a two-atom system of uncharged Ni and Sn in free space (lowest electronic state found, positive if the Sn end is positive) was studied in scalar-relativistic r2SCAN, where its dipole moment with the atoms 2.2 Å apart equals -0.47 D.

gaseous TiBr3 was studied in PBE0-D3(BJ), where its dipole moment μ equals 0.00 D, its HOMO energy level equals -7.65 eV, its calculated ε_LUMO − ε_HOMO equals 4.44 eV, its ZPVE equals 7.3 kJ/mol, its S°(298 K) equals 362 J/(mol K) and its harmonic wavenumber of the most intense infrared absorption equals 400 cm-1.